Computed values

[r²SCAN+SOC] B20 NiSi (P213), Au substituting for Si, 1 in 16: density of states N(E) averaged over approximately E_F ± 0.4 eV = 0.301 states/eV per atom
[DFT (LDA)] TiTaSi (P31m), Ge substituting for Si (6-fold site), 1 in 9 (remark: doubtful: the average over energy may be far from the value at the Fermi level itself, and can even change the other way): density of states N(E) averaged over approximately E_F ± 0.4 eV = 0.787 states/eV per atom
[hybrid DFT (HSE06)] C54-TiSi₂, cerium atom occupying a titanium lattice site, 1 out of 12: density of states N(E) averaged over approximately E_F ± 0.4 eV = 0.321 states/eV per atom
[r²SCAN+SOC] Ta4AlC3 (P63/mmc), Cu substituting for Al, 16.7% Cu: density of states N(E) averaged over approximately E_F ± 0.4 eV = 0.252 states/eV per atom
[mBEEF] Pt₂GeSi₂ (No. 2): density of states N(E) averaged over approximately E_F ± 0.4 eV = 0.302 states/eV per atom
[DFT (r2SCAN)] AlCuCr (No. 129), neutral copper-on-aluminum antisite, 24-site supercell (remark: doubtful: the cells may be in different spin or electronic states, so their differences needn't come from the stated change): density of states N(E) averaged over approximately E_F ± 0.4 eV = 0.324 states/eV per atom, spin polarization ratio near the Fermi energy = 14.71 %, net spin magnetization integrated over the cell = 0.762 Bohr magnetons, highest spin moment of any atom = 2.216 Bohr magnetons
[r²SCAN+SOC] SnIn₄Zn₃Ba₂ (No. 115): density of states N(E) averaged over approximately E_F ± 0.4 eV = 0.368 states/eV per atom
[HISS] W₂TaB₄ (No. 71), neutral hydrogen interstitial, 35-site supercell: density of states N(E) averaged over approximately E_F ± 0.4 eV = 0.252 states/eV per atom
[DFT (PBEsol)] Lu₂Sr₂CP₂ (No. 187), neutral carbon-on-phosphorus antisite, biaxial ε_∥ = -0.75%, (0001) plane in the ordered lattice's basis, cell size 28 atoms: density of states N(E) averaged over approximately E_F ± 0.4 eV = 0.490 states/eV per atom
[DFT (PBEsol)] Co₅Rh₄ (No. 139), iron atom occupying a cobalt lattice site (next to 8 Co and 4 Rh), 1 out of 15: density of states N(E) averaged over approximately E_F ± 0.4 eV = 1.467 states/eV per atom, spin polarization ratio near the Fermi energy = -12.07 %, net spin magnetization integrated over the cell = 28.42 Bohr magnetons, highest spin moment of any atom = 2.499 Bohr magnetons
[DFT (PBEsol)] Ca2AgZn3Sn4 (P-4m2) (remark: doubtful: it relaxed to a cell whose proportions differ from the given one's by over 8%): density of states N(E) averaged over approximately E_F ± 0.4 eV = 0.245 states/eV per atom
[WC] HfTiV10 (C2/m): density of states N(E) averaged over approximately E_F ± 0.4 eV = 1.599 states/eV per atom
[DFT (PBEsol)] FePd3Cu (C2/m): density of states N(E) averaged over approximately E_F ± 0.4 eV = 0.829 states/eV per atom, spin polarization ratio near the Fermi energy = -27.08 %, highest spin moment of any atom = 2.965 Bohr magnetons
[DFT (r2SCAN)] GaFe (No. 166), lead atom occupying a gallium lattice site (site 1 of 3), 1 out of 13: density of states N(E) averaged over approximately E_F ± 0.4 eV = 0.480 states/eV per atom, spin polarization ratio near the Fermi energy = -61.35 %, net spin magnetization integrated over the cell = 29.84 Bohr magnetons, highest spin moment of any atom = 2.643 Bohr magnetons
[DFT (PBEsol)] CuAgPS₄ (No. 82): density of states N(E) averaged over approximately E_F ± 0.4 eV = 0.567 states/eV per atom
[DFT (PBEsol)] Ti3Sn (Pm-3m): density of states N(E) averaged over approximately E_F ± 0.4 eV = 1.471 states/eV per atom
[DFT (PBEsol)] Ca2Pt3NiSi4 (P-4m2), neutral Pt vacancy (4-fold site), 30-atom cell: density of states N(E) averaged over approximately E_F ± 0.4 eV = 0.463 states/eV per atom
[hybrid DFT (HSE06)] MnGaGe (P4/nmm): density of states N(E) averaged over approximately E_F ± 0.4 eV = 0.319 states/eV per atom, spin polarization ratio near the Fermi energy = -27.15 %, highest spin moment of any atom = 3.428 Bohr magnetons [experiment: ordered moment 1.66 μB (Cu2Sb type, for Mn, M(I) site)]
[SG4] L12 Ir₃V, arsenic atom occupying an iridium lattice site, 1 out of 24: density of states N(E) averaged over approximately E_F ± 0.4 eV = 0.761 states/eV per atom
[DFT (PBEsol)] LaYNi2Ge4 (C2), As substituting for Ge (site 1 of 4), 1 in 16: density of states N(E) averaged over approximately E_F ± 0.4 eV = 0.418 states/eV per atom
[BLYP] MgTiCu4 (P4/mmm): density of states N(E) averaged over approximately E_F ± 0.4 eV = 0.564 states/eV per atom, spin polarization ratio near the Fermi energy = 9.92 %, highest spin moment of any atom = 0.400 Bohr magnetons
[SCAN] ordered Ta₀.₅Nb₀.₅C (No. 160), neutral niobium vacancy, 28-site supercell: density of states N(E) averaged over approximately E_F ± 0.4 eV = 0.241 states/eV per atom
[optB88-vdW] RuPd₃La₂Ge₄ (No. 115): density of states N(E) averaged over approximately E_F ± 0.4 eV = 0.502 states/eV per atom
[HISS] Cu₄La₃P₄ (No. 71): density of states N(E) averaged over approximately E_F ± 0.4 eV = 0.281 states/eV per atom